## CuAgSiSSe<sub>2</sub> (P2<sub>1</sub>)
PET-OMAD-S (machine-learned potential) results
formation energy from the elements: -0.30 eV atom⁻¹

## Mn<sub>2</sub>Fe<sub>4</sub>Pt<sub>3</sub>Ni<sub>3</sub> (P4mm)
rMS-RPBEl results
remark: doubtful: it includes the strain energy of another functional's geometry
formation energy from the elements: -0.21 eV atom⁻¹

## Mg<sub>2</sub>Au<sub>4</sub>Sn (C2/m), neutral point defect V<sub>Au</sub> (next to 8 Au and 6 Mg), 42-atom cell, from the pure elements
HSE results
remark: doubtful: it includes the strain energy of another functional's geometry
defect formation enthalpy ΔH<sub>f</sub>: 0.67 eV

## Ta<sub>3</sub>Pd<sub>7</sub>Au<sub>2</sub> (I4/mmm), neutral point defect V<sub>Ta</sub> (next to 12 Pd), 24-atom cell
r²SCAN results
average outward breathing displacement of the defect's nearest neighbours: 0.014 angstrom
largest displacement magnitude among host-lattice atoms: 0.071 angstrom